Simulation summary

1. pristine Mo(110) compared with an amorphous Si3N4 surface carrying 4.3 NH2 and 4.3 NH groups per nm², initial uptake of Mo(CO)6 after the inhibitor 1-hexyne (100 Pa; a full layer wherever it stays), precursor pressure of 10 Pa: transition-state theory on rev-vdW-DF2//r²SCAN+rVV10 (no better than guessing on published processes) (remark: this method missed its lab check on sticking probabilities; first steps on ideal surfaces, not a film's selectivity; one patch of a glass that a learned potential made; the slab has a lower form; this approach missed its lab check on selectivity; uptake on Mo(110) may be too low) orders of magnitude by which uptake on Mo(110) is faster than on Si3N4 at 150 °C -60.8, orders of magnitude by which uptake on Mo(110) is faster than on Si3N4 at 250 °C -49.8, orders of magnitude by which uptake on Mo(110) is faster than on Si3N4 at 350 °C -42.3